europium hydride chloride (space group No. 129), +1% uniaxial strain along [110] by r2SCAN meta-GGA => largest spin moment on one atom 6.806 μB, energy relative to the unstrained cell 0.418 meV/atom, uniaxial stress, positive in tension 0.714 GPa
Al3 As3 B5 N5 (space group No. 156), on the lattice of Al3B5N5P3 by r²SCAN+rVV10 (remark: doubtful: the result may have an error that comes from the set-up or the analysis) => mean distance from the As site to its first shell of neighbours 2.430 Å
C10H10Cl2N2Pd (space group No. 12) by r²SCAN+rVV10 => mean distance from the Cl site to its first shell of neighbours 2.327 Å
ZrVMo2N4 (space group P2/m), P2/m order with 22% unlike pairs by HSE06 hybrid DFT => density of states within about 0.4 eV of the Fermi level 0.318 states/eV per atom
Cd1 Hg3 S3 Se3 Zn2 (space group No. 8) by optB88-vdW (remark: doubtful: the gap is so narrow that the bands may be crossed or inverted) => computed smallest direct gap 0.106 eV
Cl1 La1 Ni1 O6 (space group No. 149) by r2SCAN meta-GGA (remark: not the ground state) => elastic Debye temperature 476.6 K
CdHg3Zn4Se8 (cadmium mercury zinc selenide) (space group No. 156) by r2SCAN meta-GGA => elastic constant C33 103.5 GPa, elastic constant C44 16.62 GPa, Poisson's ratio (Hill average) 0.345, longitudinal speed of sound in a polycrystal 3.566 km/s, transverse speed of sound in a polycrystal 1.735 km/s, elastic Debye temperature 196.1 K
Ti4AuC2As (space group P-6m2) by r2SCAN meta-GGA => density of states within about 0.2 eV of the Fermi level 0.672 states/eV per atom
HfRhCoGa intermetallic (space group No. 216), +3.6% shear strain between [110] and [001] by rMS-RPBEl => magnetic moment 0.25 μB per atom
InBi (space group P-6m2), +1% uniaxial strain along [0001] by r2SCAN meta-GGA (remark: doubtful: the k-mesh, or the interpolation on it, may be too coarse) => lattice constant c 6.002 Å
Zr3Ta3In2 intermetallic (space group No. 107) by DFT (PBEsol) (remark: without LO-TO splitting) => highest zone-center phonon 203 cm⁻¹
Ti2WMoS8 (space group Pmm2) by GFN1-xTB (tight binding) (remark: doubtful: it relaxed to a cell whose proportions differ from the given one's by over 8%) => volume 17.2 Å³ per atom
tantalum(IV) oxide (space group No. 225) by WC (remark: doubtful: it includes the strain energy of another functional's geometry) => formation energy -2.40 eV per atom
Li1 Sc1 Se1 Te1 (space group No. 160) by SCAN+rVV10 => electron effective mass 1.51 electron masses
Nb1 Se4 Te2 V2 (space group No. 187) by rev-vdW-DF2 => volume 22.7 Å³ per atom
Li2MgNi3H9 (lithium magnesium nickel hydride) (space group No. 164), +1.5% biaxial strain in the (0001) plane by r2SCAN meta-GGA => density of states within about 0.4 eV of the Fermi level 0.136 states/eV per atom, energy relative to the unstrained cell 1.721 meV/atom, mean in-plane stress, positive in tension 2.830 GPa
Zr3VO (zirconium vanadium oxide) (space group No. 63), spins alternating (001) planes by DFT-LDA (remark: doubtful: it includes the strain energy of another functional's geometry) => energy relative to the ferromagnetic start 13.55 meV per V atom
S1 Sn3 Te2 (space group No. 8) by PET-OMat-S (machine-learned potential) => shear modulus (Hill average) 15.38 GPa, Young's modulus (Hill average) 39.27 GPa, Poisson's ratio (Hill average) 0.277, longitudinal speed of sound in a polycrystal 2.921 km/s, transverse speed of sound in a polycrystal 1.622 km/s, elastic Debye temperature 172.2 K
Al2 B2 Ga1 Sb5 (space group No. 160) by PET-MAD-S 1.6 (machine-learned potential) => volume 24.6 Å³ per atom
xenon(IV) fluoride (space group No. 87), at 8 GPa by HSE06+D3 => change in volume -24.83 %
PtNi2Ge4 (platinum nickel germanide) (space group No. 166) by DFT-LDA => formation energy -0.36 eV per atom
ScInPbCl6 (scandium indium lead chloride) (space group No. 149) by HSE06 hybrid DFT (remark: doubtful: it includes the strain energy of another functional's geometry) => formation energy -1.62 eV per atom
CoAg intermetallic (space group No. 166), +0.8% biaxial strain in the (0001) plane by EAM (force field) => energy relative to the unstrained cell 1.497 meV/atom, mean in-plane stress, positive in tension 2.070 GPa
Nb2FeIr (space group P4/mmm) by MACE-MPA-0 (machine-learned potential) => bulk modulus 176 GPa
Au3Cu7 intermetallic (space group No. 12) by PET-MAD-S 1.6 (machine-learned potential) => lowest optical phonon at the zone centre (negative if imaginary) 64.36 cm⁻¹
CrNi3 intermetallic (space group No. 47) by DFT-LDA => magnetic moment 0.00 μB per atom
C1 I1 N1 (space group No. 129) by HSE06+BSE => binding energy of the lowest direct exciton 2.118 eV, energy of the lowest bright exciton 3.619 eV, refractive index at 589 nm with excitons 1.894
Co3Pd4Ni intermetallic (space group No. 25), +0.5% uniaxial strain along [010] by r2SCAN meta-GGA => computed band gap 0.00 eV
ScTaC2 (scandium tantalum carbide) (space group No. 59), -1% uniaxial strain along [100] by r2SCAN meta-GGA => density of states within about 0.2 eV of the Fermi level 0.117 states/eV per atom, energy relative to the unstrained cell 1.718 meV/atom, uniaxial stress, positive in tension -4.636 GPa
Br2 Cl2 I2 Rb2 Te1 (space group No. 12), -3% uniaxial strain along [010] by HSE06 hybrid DFT => computed band gap 2.51 eV
Mg2Hg2ZnTe5 (space group I-4m2) by mTASK => electron effective mass 0.17 electron masses
C4H3N3 (space group Pc) by PET-OMat-S+D3(BJ) (machine-learned potential) (remark: without LO-TO splitting) => highest zone-center phonon 3195 cm⁻¹